MgCd2Ga (Cmcm) was studied in GGA-PBEsol, where its density ρ equals 6.605 g cm⁻³, its a equals 3.136 angstrom, its lattice parameter b equals 11.11 angstrom, its average nearest-neighbor distance around Mg (CN = 12) equals 3.107 angstrom and its average nearest-neighbor distance around Cd (CN = 12) equals 3.067 angstrom.

Ca4CdHg3Ge4 (I-42m) was studied in r²SCAN, where its density ρ equals 6.722 g cm⁻³, its average nearest-neighbour interatomic distance equals 2.936 angstrom, its a equals 6.288 angstrom, its unit-cell edge length c equals 14.56 angstrom, its average nearest-neighbor distance around Hg (CN = 12) equals 3.093 angstrom and its average nearest-neighbor distance around Cd (CN = 12) equals 3.095 angstrom.

ScK3H6 (C2/m, no. 12) was studied in HSE, where its density ρ equals 1.536 g cm⁻³, its average nearest-neighbour interatomic distance equals 2.202 angstrom, its a equals 10.92 angstrom, its lattice parameter b equals 6.314 angstrom, its unit-cell edge length c equals 6.389 angstrom and its ∠(a, c) of the conventional cell equals 124.3 °.

Within GGA-PBEsol, Zn2Hg2S3Se (Pm) is found to have a density ρ of 6.454 g cm⁻³, an average nearest-neighbour interatomic distance of 2.390 angstrom, an a of 5.671 angstrom, a lattice parameter b of 3.973 angstrom, a unit-cell edge length c of 8.076 angstrom and a ∠(a, c) of the conventional cell of 90.10 °.

Within r²SCAN, Ni5Pd2Co2 (C2/m, no. 12) is found to have a density ρ of 9.864 g cm⁻³, an average nearest-neighbour interatomic distance of 2.464 angstrom, an a of 10.75 angstrom, a lattice parameter b of 3.622 angstrom, a unit-cell edge length c of 5.688 angstrom and a ∠(a, c) of the conventional cell of 108.4 °.

Within r2SCAN+D3(BJ), Nb3TaSe8 (P-3m1, no. 164) is found to have a density ρ of 6.881 g cm⁻³, an average nearest-neighbour interatomic distance of 2.593 angstrom, an a of 6.969 angstrom, a unit-cell edge length c of 6.262 angstrom, an average nearest-neighbor distance around Ta (CN = 6) of 2.587 angstrom and an average nearest-neighbor distance around Nb (CN = 6) of 2.600 angstrom.

Within r²SCAN, Al4Rh3Pt (Im-3m, no. 229) is found to have a density ρ of 9.398 g cm⁻³, an average nearest-neighbour interatomic distance of 2.599 angstrom, an a of 6.002 angstrom, an average nearest-neighbor distance around Rh (CN = 8) of 2.599 angstrom and an average nearest-neighbor distance around Pt (CN = 8) of 2.599 angstrom.

ZnMgCo4Sc2 (Amm2, no. 38) was studied in GGA-PBEsol, where its density ρ equals 6.527 g cm⁻³, its average nearest-neighbour interatomic distance equals 2.522 angstrom, its a equals 4.250 angstrom, its lattice parameter b equals 5.909 angstrom, its unit-cell edge length c equals 8.416 angstrom and its average nearest-neighbor distance around Zn (CN = 12) equals 2.688 angstrom.

In experiments on AgCrSnSe4 (spinel, Fd-3m), the density is 5.978 g/cm³ (X-ray density). Within r²SCAN, AgCrSnSe4 (Imma) is found to have a density ρ of 5.908 g cm⁻³, an average nearest-neighbour interatomic distance of 2.590 angstrom, an a of 7.692 angstrom, a lattice parameter b of 7.921 angstrom, a unit-cell edge length c of 10.97 angstrom and an average nearest-neighbor distance around Ag (CN = 4) of 2.600 angstrom.

Within r²SCAN, Sr2ZnHg2Al (P-6m2) is found to have a density ρ of 6.781 g cm⁻³, an average nearest-neighbour interatomic distance of 2.958 angstrom, an a of 4.713 angstrom, a unit-cell edge length c of 8.516 angstrom, an average nearest-neighbor distance around Zn (CN = 3) of 2.721 angstrom and an average nearest-neighbor distance around Hg (CN = 3) of 2.721 angstrom.

WNb6 (C2/m, no. 12) was studied in r²SCAN, where its density ρ equals 9.974 g cm⁻³, its average nearest-neighbour interatomic distance equals 2.807 angstrom, its a equals 10.38 angstrom, its lattice parameter b equals 3.272 angstrom, its unit-cell edge length c equals 7.345 angstrom and its ∠(a, c) of the conventional cell equals 98.22 °.

InPt6Pd2 (Imm2, no. 44) was studied in r²SCAN, where its density ρ equals 17.77 g cm⁻³, its average nearest-neighbour interatomic distance equals 2.785 angstrom, its a equals 3.933 angstrom, its lattice parameter b equals 8.432 angstrom, its unit-cell edge length c equals 8.443 angstrom and its average nearest-neighbor distance around Pt (CN = 12) equals 2.801 angstrom.

Within r²SCAN, InNO2 (P3_121, no. 152) is found to have a density ρ of 4.326 g cm⁻³, an average nearest-neighbour interatomic distance of 1.634 angstrom, an a of 5.454 angstrom, a unit-cell edge length c of 7.190 angstrom and an average nearest-neighbor distance around In (CN = 10) of 2.999 angstrom.

Within r²SCAN, Al4NiCoRu2 (Cmmm, no. 65) is found to have a density ρ of 7.146 g cm⁻³, an average nearest-neighbour interatomic distance of 2.517 angstrom, an average nearest-neighbor distance around Co (CN = 8) of 2.515 angstrom and an average nearest-neighbor distance around Ni (CN = 8) of 2.541 angstrom.

Ti6ZrSi4 (R-3m, no. 166) was studied in r²SCAN, where its density ρ equals 4.630 g cm⁻³, its average nearest-neighbour interatomic distance equals 2.647 angstrom, its a equals 5.416 angstrom, its unit-cell edge length c equals 20.79 angstrom and its average nearest-neighbor distance around Si (CN = 10) equals 2.779 angstrom.

Within GGA-PBEsol, Fe8GaSn5Ge2 (I4/mmm) is found to have a density ρ of 9.649 g cm⁻³, an average nearest-neighbour interatomic distance of 2.565 angstrom, an a of 4.230 angstrom, a unit-cell edge length c of 24.15 angstrom, an average nearest-neighbor distance around Ga (CN = 8) of 2.587 angstrom and an average nearest-neighbor distance around Sn (CN = 8) of 2.638 angstrom.